DFT results

rhombohedral BaTiO₃, vanadium substitutional on Ti by r²SCAN with HSE06 band edges (remark: this method missed its lab check) → highest stable charge 1 e, lowest stable charge -2 e